First-principles data

At the rev-vdW-DF2 level, an adjacent Nb-on-W and C-on-S substitution pair in suspended monolayer 2H-WS₂ (remark: not checked against measurements) shows a formation energy when neutral (from bcc Nb, graphite, bcc W and α-S) of 3.23 eV.

At the r²SCAN+rVV10 level, CO on S's site in free-standing monolayer 1T-HfS2 (remark: the same atoms are lower as another defect; not checked against measurements) shows a formation energy when neutral (from graphite, O2 gas and α-S) of 1.54 eV.